1. 4H-SiC, magnesium–aluminum defect pair (Mg_Si–Al_Si), 4H polytype, charge 0, spin 3/2, on the hexagonal site of Si and the quasi-cubic site of Si, about Cs symmetry, nucleus: C with 3 Si at 1.85 Å and 1 Al at 1.99 Å, 3.03 Å from the atom with the most spin: DFT-HSE06 A(¹³C) principal value (smallest in magnitude) 3.08 MHz, principal ¹³C hyperfine coupling constant of intermediate magnitude 3.25 MHz, largest-magnitude principal value of the ¹³C hyperfine tensor 10.6 MHz, core polarisation term of the ¹³C isotropic HFCC -2.72 MHz